{"formula": "TaIr8", "sg": "I4/mmm", "xc": "MACE-MPA-0 (machine-learned potential)", "cell volume per atom [Å^3/atom]": 14.8}
{"formula": "ScPt₂Ga₇", "sg": "I4/mmm", "case": "+2.4% biaxial strain in the (110) plane, other dimensions held", "xc": "DFT (PBEsol)", "remark": "doubtful", "energy relative to the unstrained structure [meV atom⁻¹]": 13.59}
{"formula": "Tl₃SeO₄F", "sg": "I4/mcm", "case": "+1.2% uniaxial strain along [001]", "xc": "r2SCAN meta-GGA", "strain averaged over the two transverse directions [%]": -0.477}
{"formula": "NaCaP", "sg": "F-43m", "xc": "HSE06 hybrid DFT", "remark": "doubtful", "directionally averaged hole effective mass (harmonic mean) [m_e]": 2.743}
{"formula": "La2Pt4InSi3", "sg": "P-4m2", "case": "+1% biaxial strain in the (001) plane", "xc": "r2SCAN meta-GGA", "a-axis lattice constant [Å]": 4.378, "c [Å]": 10.16, "mass density [g/cm³]": 10.72, "mean distance to the closest neighbouring atom [Å]": 2.641, "minimum distance from In to its nearest neighbors [Å]": 2.638, "maximum first-shell In–neighbour separation r_max [Å]": 2.638}
{"formula": "FeGa₂Al₆", "sg": "P-62m", "xc": "HSE06 hybrid DFT", "softest optical mode frequency at q = 0 (negative if unstable) [cm⁻¹]": 86.46}
{"formula": "Rb₂PtBrCl₂I", "sg": "Amm2", "xc": "WC", "theoretical VBM–CBM gap [eV]": 1.49}
{"formula": "Ti₄MoCu₃", "sg": "P4/mmm", "xc": "PBEsol+DMFT", "highest long-lived on-site d-electron moment in the paramagnetic (PM) phase [μB]": 0.615, "maximum equal-time d-shell moment [μB]": 1.750, "quasiparticle mass enhancement factor m*/mb": 1.449}